A Si atom (bonded to 3 O at 1.62 to 1.68 Å and 1 Si at 2.46 Å; 1.4 Å from the defect's centre; 3.5 Å into the amorphous SiO2 from the electrode's outer plane) at an O vacancy (3.9 Å into the amorphous SiO2 from the electrode's outer plane) in a stack of amorphous SiO2 between TiN(001) electrodes with 1.7 more O per nm² was studied in LAK ΔSCF on r2SCAN geometries (remark: atoms' shifts narrowly missed their lab check; one small model of the interface; the shift's zero is unsure by a few tenths of an eV; the frozen core made Si's shifts 12% too large in test molecules), where its Si 2p binding energy minus its average over sites 3 to 5.5 Å from the metal in amorphous SiO2 without the defect equals -1.27 eV.
A Si atom (bonded to 4 O at 1.58 to 1.65 Å; 3.3 Å from the defect's centre; 0.7 Å into the amorphous SiO2 from the interface) at interstitial H (charge -1; 0.5 Å into the amorphous SiO2 from the interface) in a stack of Hf0.5Zr0.5O2 on SiO2 (both amorphous) was studied in PBEsol ΔSCF on HSE06 geometries (remark: atoms' shifts narrowly missed their lab check; one small model of the interface; includes a wider rearrangement of the stack; the frozen core made Si's shifts 12% too large in test molecules), where its XPS binding-energy shift of Si 2p from the same atom's defect-free value equals 0.36 eV, its initial-state Si 2p binding energy shift relative to the same atom in the defect-free structure equals 0.35 eV and its final-state contribution to the Si 2p core-level shift relative to the same atom without the defect equals 0.01 eV.
A Si atom (bonded to 1 S at 2.11 Å, 2 Ge at 2.34 Å and 1 Si at 2.42 Å; bonded to the added S; 0.9 Å into the Si0.75Ge0.25 from the Si0.75Ge0.25/SiO2 interface at the channel's lower face) at a Si dangling bond (backed by two Ge and one Si) with added S (charge -1; 0.2 Å into the Si0.75Ge0.25 from the Si0.75Ge0.25/SiO2 interface at the channel's lower face) in a stack of HfO2/SiO2 on strained Si0.75Ge0.25(001) lattice-matched in plane to Si was studied in PBEsol ΔSCF on HSE06 geometries (remark: atoms' shifts narrowly missed their lab check; one small model of the interface; the alloy is an ordered stand-in; the frozen core made Si's shifts 12% too large in test molecules), where its XPS binding-energy shift of Si 2p from the same atom's defect-free value equals 0.34 eV, its initial-state Si 2p binding energy shift relative to the same atom in the defect-free structure equals 0.39 eV and its final-state contribution to the Si 2p core-level shift relative to the same atom without the defect equals -0.05 eV.
A Si atom (bonded to 3 O at 1.58 to 1.59 Å and 1 F at 1.68 Å; bonded to the added F; 1.4 Å into the amorphous SiO2 from the interface) at a regular Si-Si bond with added F (charge +1; 0.2 Å into the amorphous SiO2 from the interface) in a stack of (001)Si/SiO2 structure was studied in PBEsol ΔSCF on HSE06 geometries (remark: atoms' shifts narrowly missed their lab check; one small model of the interface; a final state kept from drawing electrons into an empty level; the frozen core made Si's shifts 12% too large in test molecules), where its XPS binding-energy shift of Si 2p from the same atom's defect-free value equals 2.44 eV, its initial-state Si 2p binding energy shift relative to the same atom in the defect-free structure equals 1.82 eV and its final-state contribution to the Si 2p core-level shift relative to the same atom without the defect equals 0.62 eV.
Within LAK ΔSCF on r2SCAN geometries, a Si atom (bonded to 3 O at 1.65 to 1.70 Å and 1 Si at 2.41 Å; 1.2 Å from the defect's centre; 5.1 Å into the amorphous SiO2 from the electrode's outer plane) at an O vacancy (3.9 Å into the amorphous SiO2 from the electrode's outer plane) in a stack of TaN(001)/a-SiO2/TaN(001) stack with 4.0 extra O atoms per nm² (remark: atoms' shifts narrowly missed their lab check; one small model of the interface; the frozen core made Si's shifts 12% too large in test molecules) is found to have a XPS binding-energy shift of Si 2p from the same atom's defect-free value of -0.94 eV.
A Si atom (bonded to 3 Si at 2.35 to 2.39 Å; 2.1 Å from the defect's centre; 0.7 Å into the Si0.5Ge0.5 from the interface) at a Si vacancy (charge -1; spin moment 1 μB; 2.1 Å into the Si0.5Ge0.5 from the interface) in a stack of commensurately grown Si0.5Ge0.5 on the (001) surface of silicon was studied in r2SCAN ΔSCF on HSE06 geometries (remark: atoms' shifts narrowly missed their lab check; one small model of the interface; the mean of any spin-split line; includes a move of the unpaired electrons, which photoemission may not show; the frozen core made Si's shifts 12% too large in test molecules), where its XPS binding-energy shift of Si 2p from the same atom's defect-free value equals -0.83 eV.
Within r2SCAN ΔSCF on HSE06 geometries, a Si atom (bonded to 3 Si at 2.32 to 2.36 Å and 1 Ge at 2.40 Å; 3.9 Å from the defect's centre; 6.3 Å into the Si0.75Ge0.25 from the interface) at a Ge vacancy (charge 0; 6.3 Å into the Si0.75Ge0.25 from the interface) in a stack of SiO2 on Si0.75Ge0.25(001) pseudomorphic to Si (remark: atoms' shifts narrowly missed their lab check; one small model of the interface; the alloy is an ordered stand-in; the frozen core made Si's shifts 12% too large in test molecules) is found to have a XPS binding-energy shift of Si 2p from the same atom's defect-free value of -0.25 eV.
Within PBEsol ΔSCF on HSE06 geometries, a Si atom (bonded to 1 H at 1.74 Å and 4 C at 1.89 to 1.97 Å; bonded to the added H; 3.7 Å into the 4H-SiC from the interface) at interstitial H (charge -1; 3.7 Å into the 4H-SiC from the interface) in a stack of nitrided SiO2 on 4H-SiC(11-20) (remark: atoms' shifts narrowly missed their lab check; one small model of the interface; the frozen core made Si's shifts 12% too large in test molecules) is found to have a XPS binding-energy shift of Si 2p from the same atom's defect-free value of -0.59 eV, an initial-state Si 2p binding energy shift relative to the same atom in the defect-free structure of -0.53 eV and a final-state contribution to the Si 2p core-level shift relative to the same atom without the defect of -0.06 eV.
Within HSE06 ΔSCF, a Si atom (bonded to 3 O at 1.63 to 1.67 Å and 1 Si at 2.48 Å; 1.3 Å from the defect's centre; 5.3 Å into the amorphous SiO2 from the other interface) at an O vacancy (charge 0; 5.1 Å into the amorphous SiO2 from the interface) in a stack of Si3N4 with an overlayer of SiO2 (remark: atoms' shifts narrowly missed their lab check; one small model of the interface; the frozen core made Si's shifts 12% too large in test molecules) is found to have a XPS binding-energy shift of Si 2p from the same atom's defect-free value of -0.58 eV.
A Si atom (bonded to 4 O at 1.58 to 1.79 Å; 5.2 Å from the defect's centre; 4.5 Å into the amorphous SiO2 from the interface) at an O vacancy with added 2 H (charge +4; 0.2 Å into the amorphous SiO2 from the interface) in a stack of amorphous SiO2 on amorphous InGaZnO4 (model 2) was studied in HSE06 ΔSCF (remark: atoms' shifts narrowly missed their lab check; one small model of the interface; atoms move off their sites; the passivant doesn't stay bonded at the defect; the frozen core made Si's shifts 12% too large in test molecules), where its silicon 2p binding energy minus its average over the interior of the amorphous SiO2 lacking the defect equals 2.35 eV.
Within PBEsol ΔSCF on HSE06 geometries, a Si atom (bonded to 3 O at 1.61 to 1.62 Å and 1 Si at 2.31 Å; bonded to the added O; 0.2 Å into the Si from the Si/SiO2 interface at the channel's upper face) at interstitial O (charge 0; 0.8 Å into the Si from the Si/SiO2 interface at the channel's upper face) in a stack of HfO2/SiO2 (IL)/Si(001) (remark: atoms' shifts narrowly missed their lab check; one small model of the interface; the frozen core made Si's shifts 12% too large in test molecules) is found to have a XPS binding-energy shift of Si 2p from the same atom's defect-free value of 0.42 eV, an initial-state Si 2p binding energy shift relative to the same atom in the defect-free structure of -0.04 eV and a final-state contribution to the Si 2p core-level shift relative to the same atom without the defect of 0.46 eV.
A Si atom (bonded to 3 O at 1.59 to 1.84 Å and 1 N at 1.67 Å; 2.8 Å from the defect's centre; 2.2 Å into the amorphous Si4O5N2 from the interface) at an O vacancy (charge +1; spin moment 1 μB; 4.7 Å into the amorphous Si4O5N2 from the interface) in a stack of (001)Si/Si4O5N2 structure was studied in PBEsol ΔSCF on HSE06 geometries (remark: atoms' shifts narrowly missed their lab check; one small model of the interface; the mean of any spin-split line; atoms move off their sites; a bond of the stack has broken; the frozen core made Si's shifts 12% too large in test molecules; includes this model's interface dipole), where its Si 2p BE shift (zero at the mean line inside defect-free Si) equals 4.11 eV.
Within HSE06 ΔSCF, a Si atom (bonded to 3 O at 1.58 to 1.60 Å and 1 F at 1.68 Å; bonded to the added F; 2.0 Å into the amorphous SiO2 from the interface at the Ga face (0001) of GaN) at an O vacancy with added F (charge 0; spin moment 1 μB; 1.0 Å into the amorphous SiO2 from the interface at the Ga face (0001) of GaN) in a stack of SiO2/GaN stack with interfaces on the polar GaN faces (remark: atoms' shifts narrowly missed their lab check; one small model of the interface; the mean of any spin-split line; the frozen core made Si's shifts 12% too large in test molecules) is found to have a silicon 2p binding energy minus its average over the interior of the amorphous SiO2 lacking the defect of 0.24 eV.
La on Zr's site next to a vacancy of O in ZrSiO4 in I41/amd (charge +1, atom: Si with 4 O at 1.60 to 1.75 Å, 2.5 Å from the defect) was studied in HSE06 ΔSCF on r2SCAN geometries (remark: such values missed their lab check; the frozen core may make Si's shifts 10 to 20% too large), where its EB(Si 2p) − EB(Si 2p, perfect crystal) equals 0.74 eV.
Substitutional Os on the Si site in zinc-blende SiGe in F-43m (an ordered alloy, charge 0, atom: Si with 4 Ge at 2.40 to 2.42 Å, 3.9 Å from the defect) was studied in HSE06 ΔSCF on r2SCAN geometries (remark: such values missed their lab check; metastable, as the same atoms form a lower defect; one k-point can split like atoms by about 0.3 eV; the frozen core may make Si's shifts 10 to 20% too large), where its EB(Si 2p) − EB(Si 2p, perfect crystal) equals -0.09 eV.
A Si atom (bonded to 1 H at 1.46 Å and 3 O at 1.60 to 1.62 Å; bonded to the added H; 2.7 Å into the amorphous SiO2 from the interface) at interstitial H (charge -1; 4.1 Å into the amorphous SiO2 from the interface) in a stack of monoclinic HfO2(001)/amorphous SiO2 stack was studied in PBEsol ΔSCF on HSE06 geometries (remark: atoms' shifts narrowly missed their lab check; one small model of the interface; the frozen core made Si's shifts 12% too large in test molecules), where its silicon 2p binding energy minus its average over the interior of the amorphous SiO2 lacking the defect equals -1.19 eV, its Si 2p ΔBE (initial-state part, ref. mean BE inside a-SiO2 without the defect) equals -1.00 eV and its core-hole screening part of the silicon 2p XPS peak shift from the mean position inside the defect-free amorphous SiO2 layer equals -0.19 eV.